Computed values

compound, space group, method, result
ZrRuAl intermetallic, P6̄2m, DFT-PBEsol, B0 164 GPa
Mo₆CoRh intermetallic, Pm3̄, SevenNet-0 (machine-learned potential), mean atomic volume 15.2 Å3/atom